potassium tellurite [P-3, #147], (0001) surface plane; r2SCAN meta-GGA (remark: may be polar); surface energy 0.56 J/m2